DFT results

Task: estimate the PBEsol+D3(BJ) result for trigonal AlB$_{2}$Sb$_{3}$ (No. 156).
Answer: density of states N(E) averaged over approximately E$_{F}$ ± 0.4 eV 0.088 states/eV per atom

Task: estimate the PBE+D3(BJ) result for orthorhombic B$_{5}$GaN$_{4}$P$_{2}$ (No. 38) (under an applied pressure of 3 GPa).
Answer: lattice parameter a 6.147 Å, length of lattice vector b 2.807 Å, unit cell dimension c 15.07 Å, theoretical density 3.088 g/cm³, mean nearest-neighbour distance 1.566 Å and d$_{min}$(P–first shell) 1.720 Å

Q: What does PET-OMAD-S (machine-learned potential) give for tetragonal HfZrO$_{4}$ (HZO) (No. 115) (biaxially strained by +2.4% in the (001) plane)?
A: The elastic strain energy is 21.13 meV atom⁻¹ and the avg. in-plane stress (+ = tension) is 12.44 GPa.

Q: What does rVV10 give for 1T-chromium diselenide (uniaxial strain ε = +1% along [11$\bar{2}$0])?
A: The lattice parameter a is 3.558 Å, the unit cell dimension c is 5.698 Å, the theoretical density is 5.548 g/cm³, the mean nearest-neighbour distance is 2.512 Å, the d$_{min}$(Se–first shell) is 2.512 Å and the largest Se–ligand distance in the first coordination shell is 2.519 Å.
When unstrained CrSe2 (octahedral coordination, P-3m1) is measured, a = 3.399, c = 5.915 Å.

Q: What does SevenNet-0 (machine-learned potential) give for tetragonal PrOCl (praseodymium oxychloride) (No. 129) (biaxially strained by +1.5% in the (001) plane)?
A: The elastic strain energy is 2.822 meV atom⁻¹ and the avg. in-plane stress (+ = tension) is 1.532 GPa.

Task: estimate the vdW-DF2 result for rhombohedral Ba$_{2}$BiO$_{6}$Ta (No. 148) (biaxially strained by -3% in the (0001) plane).
Answer: m$_{e}$* 0.50 m_0

Task: estimate the DFT-PBE result for tetragonal IrMn$_{3}$O (No. 115).
Answer: average volume per atom 12.3 Å³/atom

Q: What does vdW-DF2 give for hexagonal Co$_{3}$Pd (No. 187) (remark: doubtful: it includes the strain energy of another functional's geometry)?
A: The formation energy per atom is 0.20 eV/atom.